Computed values

rev-vdW-DF2 run on monoclinic C6 Nb1 Zr5 [C2/m], N-on-C substitution (site 2 of 2), 1-in-18 replacement (remark: doubtful: it includes the strain energy of another functional's geometry) finished: substitution energy = -2.1 eV
hybrid DFT (HSE06) run on CdZn2STe2 [I-4m2], neutral Te vacancy, 30-atom cell finished: calculated widest gap near the Fermi level = 1.951 eV, calculated gap between filled and empty levels = 1.951 eV
DFT (PBEsol) run on orthorhombic B1 Mn2 [Fddd], (010)-oriented surface, 7.1 Å thick finished: density of states within about 0.2 eV of the Fermi level = 1.010 states/eV per atom
SevenNet-l3i5 (machine-learned potential) run on Mo3 N1 S5 Se6 Ta3, free-standing 2D crystal, dopants far apart finished: interaction energy of the pair (negative for attraction) = 0.073 eV
DFT (PBEsol) run on Ti6CBi2 [I4/mmm], (101) surface, 14.5 Å film (remark: doubtful: the average over energy may be far from the value at the Fermi level itself, and can even change the other way) finished: density of states within about 0.2 eV of the Fermi level = 1.105 states/eV per atom
DFT-LDA run on diamond cubic Si [Fd-3m], Re substituting for Si, 1 in 32 (remark: doubtful) finished: net spin moment of the cell = 0.308 μB, largest spin moment on one atom = 0.164 μB
DFT-LDA run on triclinic Pt4 S10 Sn1 [P-1], In-on-Pt substitution (site 2 of 2), 1-in-8 replacement (remark: doubtful: it includes the strain energy of another functional's geometry) finished: substitution energy = 0.5 eV
PET-MAD-S 1.6 (machine-learned potential) run on monoclinic Hg1 Mg1 Te6 Zn4 [Cm], neutral Hg self-interstitial, 36-atom cell, μ_i = μ_i(pure element) finished: formation energy = 1.5 eV
hybrid DFT (HSE06) run on TiV5Cr2 [I4/mmm] finished: density of states within about 0.4 eV of the Fermi level = 1.112 states/eV per atom
DFT-LDA run on monoclinic Bi2 Sb1 Sc1 Se6 [Cm], free-standing 2D crystal, 2L (remark: doubtful) finished: electron affinity = 5.5 eV
DFT (r2SCAN) run on monoclinic Mg1 Pb2 Se4 Sn1 [C2/m], (010)-oriented surface, 4.2 Å thick finished: ionization potential = 5.1 eV
HISS run on Ti2CoGa3 [P63/mmc], (10-10) surface, 13.0 Å film (remark: doubtful) finished: work function = 4.0 eV
hybrid DFT (HSE06) run on rhombohedral C1 Mg1 N2 [R-3m] finished: calculated smallest direct gap = 5.873 eV
rev-vdW-DF2 run on cubic Ba1 Co1 H6 K1 [F-43m] finished: calculated widest gap near the Fermi level = 1.822 eV, calculated gap between filled and empty levels = 1.822 eV
vdW-DF-cx run on monoclinic ordered Al2Te1.5S1.5 [Cm] (remark: doubtful: it includes the strain energy of another functional's geometry) finished: formation energy = -0.8 eV per atom
DFT (PBEsol) run on hexagonal As1 Ba1 Pd1 [P-6m2] finished: density of states within about 0.2 eV of the Fermi level = 0.664 states/eV per atom, mean Fermi velocity = 4.257 10⁵ m/s